First-principles data

## low-density amorphous InGaZnO4 (5.53 g/cm³), O atom (bonded to 2 In, 1 Ga and 1 Zn at 2.03 to 2.18 Å), defect-free quenched configuration #1
LAK on r2SCAN geometries results
remark: such values missed their lab check; a learned potential made the glass
¹⁷O C_Q: -2.22 MHz